{"compound": "a single Si adatom on Ir(111)", "method": "r²SCAN+rVV10", "minimum adatom–Ir distance at the TS of the lowest-barrier hop [Å]": 2.30, "transition-state height above the clean surface's topmost atom, for the lowest-barrier hop [Å]": 1.86, "Bader charge in the transition state (TS) of the easiest hop [e]": 1.05, "Hirshfeld spin moment (absolute value) of the diffusing adatom at the top of the lowest hopping barrier [μB]": 0.00}